DFT results

Formula; Space group; Method; Incompressibility [GPa]
NHF₆; R3m; r2SCAN+rVV10; 22
SrAl₂GeO₆; R-3; r2SCAN; 128
ordered K₂MgZr₀.₅Ti₀.₅Si₂; P-42m; r2SCAN; 29
Cs₅AgSi₃Te₉; P2₁3; r2SCAN+rVV10; 10
Zr2RhIrGeTe; Pmm2; r2SCAN; 154
Nb₂Zn₅Al; P4/mmm; r2SCAN; 136
ZrIr₂CdBi₂; I-42d; r2SCAN+rVV10; 125
YAl₃O₆; C2/m; r2SCAN; 162
Tl3InNb4O8F8; P1; r2SCAN+rVV10; 53
MgWOF₅; P4; r2SCAN+U; 46
Al₃Si₅As₃; R3m; r2SCAN; 84
cobalt monogermanide; P6/mmm; PBEsol; 182